[DFT-r2SCAN] Y2AuGe (Amm2): heat of formation = -0.99 eV atom⁻¹
[DFT-r2SCAN] Cs3ScF6 (P4/mnc): heat of formation = -3.56 eV atom⁻¹
[DFT-r2SCAN] V2P5O16 (P2/c): heat of formation = -2.42 eV atom⁻¹
[DFT-r2SCAN] Cu2Cd3P10 (R3m): heat of formation = -0.19 eV atom⁻¹
[DFT-r2SCAN] LaYMn4Si4 (P4/mmm): heat of formation = -0.63 eV atom⁻¹
[DFT-r2SCAN] LaCuOTe (P4/nmm): heat of formation = -2.08 eV atom⁻¹
[DFT-r2SCAN] Gd3Ni6Sn2 (Im-3m): heat of formation = -0.41 eV atom⁻¹
[r²SCAN+rVV10] FeVTe2 (Pmna): heat of formation = -0.34 eV atom⁻¹
[r²SCANh] Zn8O2(AsO3)(BO3)2(OH)3 (C2): heat of formation = -1.59 eV atom⁻¹
[DFT-r2SCAN] HfZr5N5 (C2/m): heat of formation = -1.79 eV atom⁻¹
[DFT-PBEsol] CsCl-type FeSi: heat of formation = -0.62 eV atom⁻¹; vs measured: FeSi (P213): formation enthalpy -75 kJ/mol
[DFT-r2SCAN] KCoN (Pnma), spin-unpolarized: heat of formation = -0.01 eV atom⁻¹
[DFT-r2SCAN] ScCoGe (Pnma): heat of formation = -0.69 eV atom⁻¹
[DFT-PBEsol] TmCoGe (Pnma): heat of formation = -0.75 eV atom⁻¹
[r²SCAN+U] NaNi(SO4)F (C2/c): heat of formation = -1.92 eV atom⁻¹
[DFT-HSE06] HAsO3 (P21/c): heat of formation = -1.11 eV atom⁻¹
[r²SCAN+rVV10] MgRh2Ge (Fm-3m): heat of formation = -0.64 eV atom⁻¹
[DFT-r2SCAN] Sc6CoTe2 (P-62m): heat of formation = -0.69 eV atom⁻¹
[r²SCAN+rVV10] AgMg2AlSe4 (Pmn21): heat of formation = -1.08 eV atom⁻¹
[DFT-r2SCAN] A15 Nb3Si: heat of formation = -0.41 eV atom⁻¹
[r²SCAN+rVV10] LiCa4Ni (C2/c): heat of formation = 0.03 eV atom⁻¹
[DFT-r2SCAN] Hf4TaRu5 (P4/mmm): heat of formation = -0.76 eV atom⁻¹
[r²SCAN+rVV10] Ta2MoS6 (Cm): heat of formation = -1.12 eV atom⁻¹
[DFT-r2SCAN] Ta6Fe7 (R-3m): heat of formation = -0.09 eV atom⁻¹
[B3LYP] Ba7SrW8O32 (I-4): heat of formation = -2.91 eV atom⁻¹
[r²SCAN+rVV10] BaGa2Sb2 (Pnma): heat of formation = -0.66 eV atom⁻¹
[DFT-r2SCAN] MgAl2Si2 (P-3m1): heat of formation = -0.02 eV atom⁻¹
[DFT-r2SCAN] Ti3Si4 (Cmcm): heat of formation = -0.58 eV atom⁻¹
[DFT-HSE06] Sc3CrO6 (R-3): heat of formation = -3.40 eV atom⁻¹
[r²SCAN+rVV10] BaTbAgS3 (C2/m): heat of formation = -1.91 eV atom⁻¹
[DFT-r2SCAN] α-Rb2Te: heat of formation = -1.20 eV atom⁻¹
[DFT-HSE06] Li23AgNb8O32 (Cm): heat of formation = -2.43 eV atom⁻¹